Calculated properties

[r²SCAN+rVV10] rutile TiO2 with 1 Ti replaced by Er and 1 by Ta in a supercell of 16 formula units, most stable configuration found, cell and ions fully relaxed, Cm symmetry (remark: not checked against measurements; the rutile cell can't hold a distortion that may lower it): maximum O displacement from the ideal position = 0.27 Å